Simulation summary

CaMg3Si4O12 [C2]
functional: HSE06
calculated least direct gap: 6.74 eV

Nb5In intermetallic [C2/m, #12], (101) face
functional: r2SCAN
surface energy: 2.14 J/m²

SrAg [Pnma]
functional: r2SCAN
shear modulus: 14 GPa
Young's modulus: 37 GPa

MnSnTeO6 [P321, #150]
functional: r2SCAN
formation energy: -1.58 eV per atom

TlBa3I7 (thallium barium iodide) [Cmcm, #63]
functional: r2SCAN+rVV10
volume: 49.7 Å³ per atom

FeRh2Te4 (iron rhodium telluride) [C2/m, #12]
functional: r2SCAN+rVV10
density: 7.77 g/cm³
energy above competing phases: 157 meV/atom
cohesive energy: 4.05 eV/atom
states at Fermi level: 0.46 per eV per atom

Y2C electride [R-3m]
functional: r2SCAN+rVV10
formation energy: -0.43 eV per atom

SrO2 (strontium oxide) [I4/mmm, #139]
functional: r2SCAN
density: 4.76 g/cm³
cohesive energy: 4.58 eV/atom
experiment: density = 4.78 g/cm³ (tetragonal, 298 K)

Hf3Ge2 [P4/mbm], (111) surface
functional: PBEsol
surface energy: 2.08 J/m²

UHfZr2C4 (uranium hafnium zirconium carbide) [R3m, #160]
functional: r2SCAN
elongation of the equilibrium shape: 1.01
flatness of the equilibrium shape: 1
mean surface energy of the equilibrium shape: 1.609 J/m²
formation energy of a 5 nm particle: -0.634 eV per atom

Bi3InTa4O16 (bismuth indium tantalum oxide) [P1, #1]
functional: r2SCAN
depth of the self-trapped hole's level: 1.35 eV
hole self-trapping energy: 0.532 eV

Sc3Bi2S (scandium bismuth sulfide) [Immm, #71]
functional: PBEsol
density: 7.03 g/cm³
energy above competing phases: 93 meV/atom
states at Fermi level: 0.44 per eV per atom

rock-salt LuBi, (100) face
functional: r2SCAN
work function: 3.98 eV

MgNi4O8 (magnesium nickel oxide) [R-3m, #166], neutral Ni vacancy (V_Ni), Ni-rich
functional: r2SCAN+U
formation energy: 5.51 eV

CaSn4Te5 (calcium tin telluride) [I4/mmm, #139]
functional: HSE06
calculated band gap: 0.55 eV

SbO(PO4) [C2/c]
functional: PBEsol
net magnetic moment: 0.00 μB per atom

Zn3SeS2 [P3m1, #156]
functional: r2SCAN+rVV10
formation energy: -0.91 eV per atom

CuC6O4N6H4 [C2/m, #12], (310) face
functional: r2SCAN+rVV10
surface energy: 0.34 J/m²

NbPd6Ag intermetallic [P4/mmm, #123], (113) face
functional: r2SCAN
surface energy: 1.70 J/m²

Tc5Si3 (technetium silicide) [I4/mcm, #140], (112) face
functional: PBEsol
surface energy: 2.50 J/m²

Mg2ScSbO6 [R3], (01-12) surface
functional: r2SCAN
remark: may be polar
surface energy: 1.84 J/m²

BaNd4Se6 (barium neodymium selenide) [Cmcm, #63]
functional: r2SCAN+rVV10
shear modulus: 29 GPa
Young's modulus: 75 GPa

CsSmCdTe3 (cesium samarium cadmium telluride) [Cmcm, #63]
functional: derived from HSE06, and from the study of doping limits (r2SCAN+rVV10, against HSE06's band edges)
span between the two doping limits: 1.95 eV

Ti2Ga3 intermetallic [P4/m, #83], (121) face
functional: r2SCAN
adsorption energy of F by r2SCAN: -2.175 eV